Within r2SCAN+rVV10 on r2SCAN geometries, the recoil ejection of H from the surface of Si(110), with one H on each top Si atom, then modified (added H: 4.8 per nm²) (kick along the outward normal to the H atom, which has 1 H-Si bond to the surface and is outermost, 1.25 nm² cell at 0 K) (remark: the same calculation in r2SCAN missed its lab check on differences between elements' cohesive energies) is found to have a rigid dissociation energy for loss of neutral H (no atoms relaxed) of 3.82 eV.

The recoil ejection of HfF from the surface of initially bare amorphous HfO2, then modified (O replaced by 2 F: 0.8 per nm²) (kick along the outward normal to the group HfF as a whole with ligands that it shared with its neighbours, which has 5 Hf-O and 1 F-Hf bonds to the surface and whose Hf lies 1.08 Å below the highest atom, 1.19 nm² cell at 0 K) was studied in PBEsol on r2SCAN geometries (remark: not checked against measurements; a learned potential made the glass), where its rigid separation energy of neutral HfF from the surface (no atoms relaxed) equals 20.67 eV.

Within r2SCAN, the recoil ejection of TiF from the surface of (100)-oriented TiN with 16.8 × 10¹⁴ fluorine atoms/cm² added to its bare surface (entire TiF fragment knocked perpendicularly away from the surface, initially held by 5 Ti–N bonds with its Ti atom 1.80 Å lower than the highest atom, lateral cell area 0.71 nm², 0 K) (remark: not checked against measurements) is found to have a rigid separation energy of neutral TiF from the surface (no atoms relaxed) of 8.56 eV.

The recoil ejection of SO2 from the surface of oxygen-modified monolayer MoS2 with 5.7 O per nm² (SO2 kicked as a whole normal to and out of the surface, 2 S-O and 1 S-Mo bonds to the surface, S lying 1.18 Å below the top atom, 1.40 nm² lateral cell, 0 K) was studied in HSE06 on r2SCAN geometries (remark: not checked against measurements), where its rigid separation energy of neutral SO2 from the surface (no atoms relaxed) equals 5.46 eV.